Ba2PbZr3O9 (C2) | PBEsol | mixing enthalpy with respect to Amm2 PbZrO<sub>3</sub> and Amm2 BaZrO<sub>3</sub> 3.005 meV per atom